Calculations on a Ru atom (bonded to 4 O, and to 2 Al and 2 Ru of the surface) of intact adsorbed RuO4 on bare RuAl (110) substrate (adsorption density 1.00 nm⁻²) with r2SCAN ΔSCF on r2SCAN+rVV10 geometries (remark: not checked against measurements; partly dissociated, with a bond stretched by over 18%; at best metastable, as a reacted form is lower; less sure for a transition metal in a compound) yield a core-level Ru 3d5/2 binding-energy shift (relative to Ru bonded to 4 O in gaseous RuO4, after adding the adsorbate-free surface's work function) of -11.32 eV, an initial-state part of the Ru 3d5/2 shift (relative to Ru bonded to 4 O in gaseous RuO4, after adding the adsorbate-free surface's work function) of -6.95 eV and a final-state (screening) part of the Ru 3d5/2 shift (relative to Ru bonded to 4 O in gaseous RuO4, after adding the adsorbate-free surface's work function) of -4.37 eV.